First-principles data

| compound | symmetry | case | method | electronic DOS in a window of about ±0.4 eV centered on the Fermi energy [states/eV per atom] |
|---|---|---|---|---|
| cubic Ca3ZnN | Pm-3m | point defect P_N, 1 in 8 | DFT-LDA | 0.685 |